Computed values

non-crystalline In–Ga–Zn oxide with [In]:[Ga]:[Zn] = 1:4:1, Ga atom (with a share of the trapped electrons; neighbours O at 1.88, 1.89 and 1.93 Å; nearest metal Ga at 2.60 Å; 1.42 Å from the defect) at an O vacancy (charge 0; the missing O was bonded to 3 Ga; nearest metals Ga at 1.4 Å, Ga at 1.7 Å, Ga at 2.4 Å, Ga at 3.5 Å and In at 3.6 Å) by LAK ΔSCF on r2SCAN geometries (remark: not checked against measurements; a learned potential made the glass) → core-electron binding energy shift ΔCEBE of Ga 2p from the Ga mean in the defect-free film -0.49 eV
pseudomorphic Al0.25Ga0.75N on GaN(0001), Ga atom (bonded to 3 N at 1.95 to 2.00 Å; 1.9 Å from the defect's centre; 0.9 Å into the GaN from the interface at the Ga face (0001) of GaN) at an N vacancy (charge 0; spin moment 1 μB; 1.6 Å into the GaN from the interface at the Ga face (0001) of GaN) in a stack by HSE06 ΔSCF (remark: atoms' shifts narrowly missed their lab check; one small model of the interface; the alloy is an ordered stand-in; the mean of any spin-split line) → Ga 2p chemical shift relative to the same atom in the absence of the defect -0.23 eV